When Ni<sub>3</sub>CuAl<sub>6</sub> [P3m1, no. 156] is calculated with r²SCAN, the formation energy per atom is -0.56 eV atom⁻¹.

When a neutral Ta vacancy (site 4 of 5) in Hf2Ta5MoC6 [P1] (28-atom cell) is calculated with r²SCAN, the average outward breathing displacement of the defect's nearest neighbours is 0.055 angstrom and the displacement d<sub>max</sub> of the most displaced host atom is 0.139 angstrom.

When LaPt<sub>2</sub>ZnSi [P4/nmm, no. 129] is calculated with PBEsol, the lowest ω<sub>opt</sub>(Γ) (< 0 if imaginary) is 60.14 cm-1.

When a freestanding sheet of aluminum trichloride (AlCl₃) [R3̄, No. 148] (2 ML) is calculated with HSE06+D3, the electron affinity χ is 1.85 eV.

When a phosphorus-on-oxygen substitution (P<sub>O</sub>) (site 2 of 3) in CsLi<sub>2</sub>H<sub>3</sub>O<sub>3</sub> [P2<sub>1</sub>/m, no. 11] (16.7% P doping) is calculated with evGW0@r2SCAN, the computed E<sub>LUMO</sub> − E<sub>HOMO</sub> is 3.210 eV.

We ran PBEsol+D3 on a germanium-on-aluminum substitution (Ge<sub>Al</sub>) in CaAl<sub>2</sub>Te<sub>4</sub> [Cccm, no. 66] (substitution level 1/12) (remark: doubtful: it includes the strain energy of another functional's geometry) and found that its ΔE<sub>sub</sub> is 1.37 eV.

When Ir<sub>4</sub>BiSb<sub>3</sub>Se<sub>4</sub> [R3, no. 146] is calculated with r²SCAN, the optical absorption threshold at 10 per micron is 1.766 eV, the reflectivity R(λ = 589 nm) is 50.19 %, the real refractive index (589 nm) is 5.481, the optical extinction coefficient at a wavelength of 589 nm is 1.420, the real refractive index (193 nm) is 1.780 and the optical extinction coefficient at a wavelength of 193 nm is 2.443.

We ran r²SCAN on a molybdenum-on-zirconium substitution (Mo<sub>Zr</sub>) (site 3 of 3) in HfZr<sub>3</sub>C<sub>2</sub>N<sub>2</sub> [Pmm2, no. 25] (substitution level 1/12) and found that its unit-cell edge length a is 3.270 angstrom, its b-axis lattice constant is 4.592 angstrom, its lattice parameter c is 6.550 angstrom, its ⟨d⟩ from the doped site to its 6 NNs is 2.316 angstrom and its lattice volume change on a per-atom basis is -1.170 %.

We ran HSE06 on the (010) surface of CdZn4Se4Te [Imm2] (8.2 Å film) and found that its electron affinity χ is 3.59 eV.

We ran HISS on FeCoNi5Pt [Immm] (remark: doubtful: the cell isn't fully relaxed) and found that its computed VBM–CBM gap is 0.00 eV.

When the (0001) Mg<sub>4</sub>Pt<sub>3</sub> surface [R-3m, no. 166] (21.2 Å thick layer) is calculated with HSE06, the computed VBM–CBM gap is 0.00 eV.

We ran HISS on the (110) face of cesium hexachlororuthenate (Cs₂RuCl₆) [Fm3̄m, No. 225] (slab thickness = 3.6 Å) and found that its computed VBM–CBM gap is 2.90 eV.

We ran HSE06 on neutral hydrogen in an interstitial position (H<sub>i</sub>) in Sr<sub>2</sub>CuSi [R3m, no. 160] (supercell of 28 atoms) and found that its DOS within ~0.4 eV of E<sub>F</sub> is 0.465 states/eV per atom.

When a nanosheet of Sb₂OSSe [C2/m, No. 12] (2 ML) is calculated with HISS+SOC, the computed VBM–CBM gap is 2.34 eV.

When InGa<sub>3</sub>P<sub>3</sub>As [Pm, no. 6] is calculated with HSE06, the Debye temperature derived from elastic moduli is 377.6 K.

When a neutral missing iridium atom (v<sub>Ir</sub>) in Ir<sub>2</sub>Al<sub>3</sub> [P-3m1, no. 164] (45-site supercell, μ_Al at the Al-rich limit) is calculated with HSE06 (remark: doubtful: it includes the strain energy of another functional's geometry), the formation enthalpy is -0.75 eV.